{"compound": "reaction Ru(hfac)2(CO)2* → Ru(CF3C(O)CC(CF3)O)(hfac)(CO)2* + H* on Ru(0001) precovered with 3.8 NH per nm²", "system": "1.59 nm² cell, hfac: hexafluoroacetylacetonate", "method": "optB88-vdW//rev-vdW-DF2", "remark": "the same calculation in rev-vdW-DF2 missed its lab check on clean surfaces' barriers", "activation barrier relative to the adsorbed reactant [eV]": 0.92, "change in transition-state energy from the clean surface, with both energies relative to the gas [eV]": 0.21}
{"compound": "F-covered GaN(0001) having three F atoms for each four uppermost Ga", "system": "etch step *GaF2 + HF(g) → *GaF2-F + H (on 1 N) (HF splitting its H-F bond), 1.05 nm² cell", "method": "RPBE//r2SCAN+rVV10", "remark": "not checked against measurements; the polar slab has an unscreened field", "adsorption energy of the reactant in the initial state, negative when bound [eV]": -0.53}
{"compound": "monoclinic ZrO2", "space_group": "P2_1/c", "system": "pair made of zirconium-site strontium and oxygen-site carbon, charge -1, spin 1/2, on the O site with 3 Zr at a mean 2.09 Å, about C1 symmetry, nucleus: Zr with 6 O at 2.04 to 2.32 Å and 1 C at 2.27 Å, 2.27 Å from the atom with the most spin", "method": "r2SCAN on HSE06 geometries", "spin density integrated over the atom's Voronoi cell [electrons]": 0.012}
{"compound": "abstraction reaction SiCl(CH3)3 + O → SiCl(CH2)(CH3)2 + OH in the gas phase", "method": "ωB97M-V//ωB97X-D3(BJ)", "ratio of the Eckart tunneling-corrected to the uncorrected rate constant for the highest TS at 100 °C": 4.6, "ratio of the Eckart tunneling-corrected to the uncorrected rate constant for the highest TS at 200 °C": 2.7, "ratio of the Eckart tunneling-corrected to the uncorrected rate constant for the highest TS at 300 °C": 2, "ratio of the Eckart tunneling-corrected to the uncorrected rate constant for the highest TS at 400 °C": 1.7}
{"compound": "4H-SiC", "system": "pair made of fluorine at an interstitial site and carbon-site sulfur, 4H polytype, charge +1, on the C site with 4 Si at 1.88 to 1.90 Å, atom: F with 3 Si at 1.91 to 1.93 Å, 1 S at 2.23 Å and 5 C at 2.29 to 2.35 Å, part of the defect", "method": "r2SCAN ΔSCF", "remark": "such values missed their lab check, which had only other elements", "F 1s XPS chemical shift vs. F on the C site (q = +1) [eV]": -2.08, "initial-state contribution to the F 1s core-level shift relative to substitutional F on the C site in charge state +1 [eV]": -2.00, "final-state contribution to the F 1s core-level shift relative to F on the C site in charge state +1 [eV]": -0.08}
{"compound": "ZrSi2", "space_group": "Cmcm", "system": "O at a vacancy trap on the Zr sublattice, O next to 2 Si", "method": "r2SCAN", "shortest oxygen-silicon distance [Å]": 1.68, "O distance to the closest unrelaxed Si site (occupied sites only) [Å]": 1.59, "O displacement from the center of the nearest Zr vacancy [Å]": 1.7}
{"compound": "clean (100) facet of the cubic polymorph of TaN (distorted structure)", "system": "Cl atom (bonded to Ta of the surface; one of 3 alike) of reacted SnCl4 (split into Cl2Sn (on Ta) and 2 × Cl (on Ta)), coverage 0.65 per nm²", "method": "r2SCAN ΔSCF on r2SCAN+rVV10 geometries", "remark": "its lab check passed, but had no case like this; the thin slab distorts; the surface is metastable, as it has a lower form; the slab is probably too thin, so it may be 0.4 eV off; other products may be lower", "Cl 2p3/2 core-level binding energy relative to E_F (calibrated against one experimental peak) [eV]": 198.55}
{"compound": "third intermediate of the wet etch of ZrO2 by aqueous HF, for cleavage of the Zr-O bond of the cluster Zr(OH)3-OZr(OH)3", "system": "6 further explicit waters, etchant at 1 mol/L, a path on which the metal first binds the new group; at this point: with the bond whole and a new group other than water on the metal", "method": "ωB97M-V/SMD//B3LYP-D4", "WBI(Zr–O_leaving)": 0.22, "intrinsic atomic orbital (IAO) charge on the Zr center [e]": 1.77, "charge of the departing O atom in the intrinsic atomic orbital basis [e]": -0.69, "Wiberg index of the Zr–F bond just formed": 0.55}
{"compound": "gaseous AuCl(CO)", "system": "name: carbonylchlorogold", "method": "G0W0@ωB97X-D3(BJ)//ωB97X-D3(BJ)", "remark": "not checked against measurements", "binding energy of the occupied level numbered 7 from the HOMO, degenerate sets counted once [eV]": 18.5, "binding energy of the occupied level numbered 8 from the HOMO, degenerate sets counted once [eV]": 21.0, "binding energy of the occupied level numbered 9 from the HOMO, degenerate sets counted once [eV]": 24.0, "binding energy of the occupied level numbered 10 from the HOMO, degenerate sets counted once [eV]": 37.0}
{"compound": "amorphous SiO2 with a surface F coverage of 4.1 nm⁻²", "system": "etch step (*O)2SiF2 + CH3F(g) → (*O)SiF3 + *OCH3 (CH3F breaking the Si-O back bond; once the site has reacted with 1 HF), at the Si that starts bonded to F at 1.56, F at 1.57, O at 1.60 and O at 1.60 Å, whose 1.60 Å bond breaks, 1.45 nm² cell", "method": "r2SCAN+rVV10", "remark": "one edge is a state of the slab's back; one patch of a glass that a learned potential made; one site of one small amorphous model; the surface is metastable, as it has a lower form", "slab HOMO energy vs. vacuum before the reaction step [eV]": -8.84, "pre-reaction lowest unoccupied energy level of the slab with respect to vacuum [eV]": -2.33}
{"compound": "bare Pnma-NiSi(010) (shortest cell edge along b)", "system": "C atom (bonded to 3 H and C; one of 4 alike) of intact adsorbed Si(OEt)4, coverage 0.44 per nm²", "method": "r2SCAN ΔSCF on r2SCAN+rVV10 geometries", "remark": "not checked against measurements; the thin slab distorts; the surface is metastable, as it has a lower form", "core-level C 1s binding-energy shift (relative to C bonded to 3 H and C in gaseous Si(OEt)4, after adding the adsorbate-free surface's work function) [eV]": -0.16, "initial-state part of the C 1s shift (relative to C bonded to 3 H and C in gaseous Si(OEt)4, after adding the adsorbate-free surface's work function) [eV]": 1.56, "final-state (screening) part of the C 1s shift (relative to C bonded to 3 H and C in gaseous Si(OEt)4, after adding the adsorbate-free surface's work function) [eV]": -1.72}
{"compound": "In-Ga-Zn oxide (amorphous, 1:3:2 metal atomic ratio)", "system": "O atom (bonded to 2 Ga and 1 Zn; 2.76 Å from the defect) (the higher in coupling of 2 such) at an O vacancy (charge 0; the missing O was bonded to 1 In and 2 Ga; nearest metals Ga at 1.6 Å, Ga at 1.8 Å, In at 2.5 Å, Ga at 3.0 Å and Zn at 3.2 Å)", "method": "LAK on r2SCAN geometries", "remark": "such values missed their lab check; a learned potential made the glass", "¹⁷O quadrupolar coupling constant C_Q [MHz]": 5.09}